Simulation summary

(11-20) Ge3C surface (P-6m2), film thickness 5.4 Å by LDA → density of states within about 0.2 eV of the Fermi level 0.275 states/eV per atom
Pt3Si2 (Cmcm) by MACE-MPA-0 (machine-learned potential) → formation energy -0.66 eV per atom
(11-20) 2H-zinc monoselenide surface, film thickness 6.0 Å by PET-OMat-S (machine-learned potential) → surface energy 0.28 J/m²; vs measured: ZnSe (F-43m): surface energy 0.6 J/m² ((110) face, fracture energy, fracture experiments)
(111) diamond cubic elemental silicon surface, H-terminated 15.7 Å slab by LDA → ionization energy 4.83 eV
ordered Sn1.5Si1.5N4 (P-6), neutral nitrogen-site vacancy (next to 3 Sn), simulation box of 28 atoms by BLYP (remark: doubtful) → net spin moment of the cell 0.981 μB, largest spin moment on one atom 0.133 μB
θ-Al2Cu (I4/mcm), (100) surface, 6.0 Å film by PBEsol+D3(BJ) → work function 4.55 eV
CdZnW2O8 (P2), neutral oxygen-site vacancy (site 1 of 4), simulation box of 24 atoms by PBEsol → mean outward shift of the defect site's first shell of neighbours -0.219 Å, largest shift of a host atom 0.857 Å
Cs2Rb2Cl3Br (Pmm2), neutral cesium-site vacancy (site 2 of 2), 32-atom supercell at +0.8% (100) epitaxial strain, {110} in tetragonal indexing by r2SCAN → net spin moment of the cell 0.997 μB, largest spin moment on one atom 0.131 μB
2H-niobium(IV) sulfide (P63/mmc), two-dimensional crystal, layer count 1 by MACE-MPA-0 (machine-learned potential) (remark: doubtful: it includes the strain energy of another functional's geometry) → formation energy -1.02 eV per atom
(10-10) Al6C3SeS2 surface (P31m), film thickness 10.4 Å by SevenNet-l3i5 (machine-learned potential) → surface energy 0.92 J/m²
Hf2TiCN2 (Imm2), neutral hafnium on the titanium site, simulation box of 30 atoms by PBE → density of states within about 0.4 eV of the Fermi level 0.292 states/eV per atom
HfZnO3 (R32), neutral interstitial fluorine, relative to the pure elements, supercell of 40 atoms by SevenNet-l3i5+D3(BJ) (machine-learned potential) → formation energy -0.81 eV
(10-10) NaSrAs surface (P-62m), film thickness 6.7 Å by PBEsol → ionization energy 2.96 eV
In (I4/mmm), (001) surface, 9.1 Å film by PW91 (remark: doubtful: it includes the strain energy of another functional's geometry) → surface energy 0.40 J/m²; vs measured: In (I4/mmm): mean surface energy 0.63 J/m² (generally measured just below the melting point)
RhIr3O8 (P2/m) by PBE → density of states within about 0.4 eV of the Fermi level 0.501 states/eV per atom
TaHf5CN5 (P3m1), neutral nitrogen-site vacancy (site 3 of 5), simulation box of 36 atoms by r2SCAN → density of states within about 0.4 eV of the Fermi level 0.278 states/eV per atom
(100) ordered NiGe0.5Si0.5 surface (P21), film thickness 4.5 Å by r2SCAN → work function 4.66 eV
TiVSiGe (Pm), Ga substituting for Ge, under -0.8% of biaxial strain in the (010) plane (on the ordered crystal's own axes), 1 in 6 by PBE (remark: doubtful: it includes the strain energy of another functional's geometry) → substitution energy -0.10 eV
wurtzite MgO (P63mc), (10-10) surface, 5.7 Å film by PBE → ionization energy 5.57 eV; vs measured: MgO (Fm-3m): ionisation energy 6.7 eV (MIES)
ordered Sn0.75Si0.25C (P3m1) by SCAN (remark: doubtful: it includes the strain energy of another functional's geometry) → formation energy 0.84 eV per atom
MgCdZnO3 (Cmc21), N substituting for O (next to 1 Cd, 1 Mg and 2 Zn), 16.7% N by LDA → net spin moment of the cell 0.990 μB, largest spin moment on one atom 0.255 μB
fluorite CdF2 (Fm-3m), (111) surface, 12.5 Å film by HSE06@PBE → ionization energy 9.90 eV; vs measured: CdF2 (Fm-3m): ionisation energy 11.7 eV (photoemission threshold, Ar-sputtered and annealed surface, UPS)
(11-20) CaGa2P2 surface (P63/mmc), film thickness 7.7 Å by PET-MAD-S 1.6+D3(BJ) (machine-learned potential) → surface energy 1.09 J/m²
trisodium orthovanadate (Na3VO4) (I-42m), (100) surface, film thickness 5.0 Å by PET-OMat-S+D3(BJ) (machine-learned potential) → surface energy 0.90 J/m²
Cd5S2Se2Te (I-4m2), (100) surface, 6.5 Å film by PBEsol → electron affinity 4.18 eV
ordered SnS1.5Te0.5 (Pm) by LDA → density of states within about 0.4 eV of the Fermi level 0.187 states/eV per atom
(10-10) anti-NiAs-type niobium(III) nitride surface, film thickness 10.3 Å by optB88-vdW (remark: doubtful: it includes the strain energy of another functional's geometry) → surface energy 2.50 J/m²
Ga4AlP2As3 (Cm), Sb substituting for As (site 2 of 3), 1 in 9 by LDA → lattice constant a 6.816 Å, lattice constant b 3.937 Å, lattice constant c 16.20 Å, mean distance from the doped site to its 4 nearest neighbours 2.554 Å, change in volume per atom 1.667 %
1T-NiTe2 (P-3m1) by PBE → density of states within about 0.4 eV of the Fermi level 0.519 states/eV per atom
ordered Mg0.5Zn0.5O (P3m1), gallium-on-zinc substitution (site 3 of 3), x_Ga = 16.7% by PBEsol → computed gap between filled and empty levels 0.000 eV
(010) ordered Mg0.75Cd0.25O surface (C2/m), film thickness 4.6 Å by PBEsol → ionization energy 3.97 eV
(11-20) 2H-carborundum surface (P63mc), H-terminated 4.6 Å slab by r2SCAN → distance between the film's outermost nuclei other than H 3.037 Å, shortest distance between two atoms other than H 1.865 Å